## Hf<sub>2</sub>N<sub>2</sub>O in P1
DFT (r2SCAN) results
Bader partial charge averaged over Hf sites: 2.49 e
Bader partial charge averaged over O sites: -1.40 e
Bader partial charge averaged over N sites: -1.79 e